First-principles data

transition-state theory on HSE06-D3(BJ)//r2SCAN+rVV10 run on amorphous SiO2 with 4.1 OH/nm², reaction O-H* + MoCl5 → O-MoCl4* + HCl at a full inhibitor layer of pinacolborane (bound by HBpin + H* → BC6H12O2* + H2; 2.8 per nm²), in-plane cell area 1.45 nm², pressure of the gas 10 Pa (remark: not checked against measurements; one patch of a glass that a learned potential made; the reference layer relaxed to a lower form; the slab has a lower form; with estimated vibrations) finished: decadic logarithm of the rate coefficient in s⁻¹ for reaction out of the adsorbed state at 400 °C = -5.4